{"compound": "Si0.5Ge0.5(100)-(2×1) with one Cl per dimer atom", "system": "etch step (*Si)2(*SiCl)GeCl + Cl2(g) → (*Si)2GeCl2 + *SiCl2 (Cl2 breaking the Ge-Si dimer bond), 1.22 nm² cell, Ge site starting with one 2.16 Å bond to Cl and 2.40, 2.41 and 2.46 Å bonds to Si", "method": "transition-state theory on rev-vdW-DF2//r2SCAN+rVV10", "remark": "r2SCAN+rVV10 missed its lab check on barriers; a lower path may exist; one random arrangement of the alloy", "log10 of the rate per empty site in s⁻¹ for gas-phase reactant at 1 Torr crossing the barrier at 25 °C": -11.5, "log10 of the rate per empty site in s⁻¹ for gas-phase reactant at 1 Torr crossing the barrier at 250 °C": -5.7, "log10 of the rate per empty site in s⁻¹ for gas-phase reactant at 1 Torr crossing the barrier at 600 °C": -2.5, "log10(k/s⁻¹) from the adsorbed state at 25 °C": -4.4, "log10(k/s⁻¹) from the adsorbed state at 250 °C": 2.3}
{"compound": "otherwise H-passivated Si(001)-2×1 surface with rebonded SB steps", "system": "reaction SiHCl3(g) → SiCl3* + H* (dissociative adsorption) at two neighbouring rebonded atoms at a step's foot (bare Si and bare Si), surface cell area 4.73 nm²", "method": "transition-state theory on RPBE//r2SCAN+rVV10", "remark": "r2SCAN+rVV10 missed its lab check on barriers", "base-10 logarithm of the per-site rate (s⁻¹, per free site) of barrier crossing from the gas at 1 Torr and 400 °C": -0.3, "base-10 logarithm of the per-site rate (s⁻¹, per free site) of barrier crossing from the gas at 1 Torr and 600 °C": 0.2, "base-10 logarithm of the per-site rate (s⁻¹, per free site) of barrier crossing from the gas at 1 Torr and 800 °C": 0.6, "base-10 logarithm of the per-site rate (s⁻¹, per free site) of barrier crossing from the gas at 1 Torr and 1000 °C": 0.9}
{"compound": "α-cristobalite SiO2(101) with 4.9 single silanols per nm²", "system": "reaction O-SiH3* + H2O → O-SiH2(OH)* + H2 (co-reactant's ligand exchange; following O-H* + SiH3(NiPr2) → O-SiH3* + HNiPr2; the grafted Si is bonded to one O of the surface), 1.63 nm² cell", "method": "transition-state theory on rev-vdW-DF2//r2SCAN+rVV10", "remark": "r2SCAN+rVV10 missed its lab check on barriers", "base-10 logarithm of the per-site rate (s⁻¹, per free site) of barrier crossing from the gas at 1 Torr and 100 °C": -7.1, "base-10 logarithm of the per-site rate (s⁻¹, per free site) of barrier crossing from the gas at 1 Torr and 200 °C": -5.7, "base-10 logarithm of the per-site rate (s⁻¹, per free site) of barrier crossing from the gas at 1 Torr and 300 °C": -4.8, "base-10 logarithm of the per-site rate (s⁻¹, per free site) of barrier crossing from the gas at 1 Torr and 400 °C": -4.1, "log10(k/s⁻¹) from the adsorbed state at 100 °C": -4.1, "log10(k/s⁻¹) from the adsorbed state at 200 °C": -1.1}
{"compound": "Ge(100)-(2×1), with one H on each dimer atom", "system": "etch step (*Ge)2GeF2 + HF(g) → (*Ge)GeF3 + *GeH (HF breaking the Ge-Ge back bond; once the site has reacted with 1 HF), 1.28 nm² cell", "method": "transition-state theory on HSE06-D3(BJ)//r2SCAN+rVV10 with a ωB97M-V cluster correction", "remark": "r2SCAN+rVV10 missed its lab check on barriers", "log10 reaction rate (s⁻¹ per free site, from gas, 1 Torr, 25 °C)": -24.2, "log10 reaction rate (s⁻¹ per free site, from gas, 1 Torr, 250 °C)": -12.4, "log10 reaction rate (s⁻¹ per free site, from gas, 1 Torr, 600 °C)": -6.1, "log10(k/s⁻¹) for barrier crossing from the adsorbed state at 25 °C": -20.8, "log10(k/s⁻¹) for barrier crossing from the adsorbed state at 250 °C": -6.4, "log10(k/s⁻¹) for barrier crossing from the adsorbed state at 600 °C": 1.3}
{"compound": "hydrogen-terminated Si(001)-2×1 surface with one carbon atom just beneath the reaction site", "system": "reaction Si2H6(g) + H* → SiH3* + SiH4(g) (exchange with a surface group; the molecule's Si atom gives one of its own H atoms to the leaving group, and takes the surface's) at a surface Si atom, surface cell area 2.36 nm²", "method": "transition-state theory on RPBE//r2SCAN+rVV10", "remark": "not checked against measurements", "base-10 logarithm of the per-site rate (s⁻¹, per free site) of barrier crossing from the gas at 1 Torr and 400 °C": -12.7, "base-10 logarithm of the per-site rate (s⁻¹, per free site) of barrier crossing from the gas at 1 Torr and 600 °C": -9.2, "base-10 logarithm of the per-site rate (s⁻¹, per free site) of barrier crossing from the gas at 1 Torr and 800 °C": -6.9, "base-10 logarithm of the per-site rate (s⁻¹, per free site) of barrier crossing from the gas at 1 Torr and 1000 °C": -5.3}